Computed values

Within LAK on r2SCAN geometries, a Ga atom (bonded to 4 O; 3.47 Å from the defect) at an O vacancy holding one H (charge +1; as H on metal; the missing O was bonded to 2 Ga and 1 Zn; nearest metals Ga at 1.9 Å, Zn at 2.7 Å, Ga at 3.1 Å, Zn at 3.2 Å and Ga at 3.3 Å) in low-density a-InGaZnO4 model with ρ = 5.24 g·cm⁻³ (remark: such values missed their lab check; a learned potential made the glass; the sign means little, as η is near 1) is found to have a ⁷¹Ga quadrupole coupling constant (C_Q) of -20.6 MHz.